At the LAK on r2SCAN geometries level, a Ga atom (neighbours O at 1.78, 1.89, 2.00 and 2.02 Å; nearest metal Ga at 2.83 Å; 1.67 Å from the defect) at an O vacancy (charge +1; the missing O was bonded to 1 In and 2 Ga; nearest metals Ga at 1.5 Å, Ga at 1.7 Å, In at 2.4 Å, In at 3.4 Å and In at 3.7 Å) in amorphous phase of InGaZnO4 (270 K/ps quench) (remark: a learned potential made the glass; this form is never the stable one in HSE06) shows a spin-up minus spin-down s-electron count in the atomic PAW sphere of 0.038 electrons, a p spin population ρ_p inside the atom's PAW sphere of 0.050 electrons and an on-site d spin population (PAW sphere) of 0.013 electrons.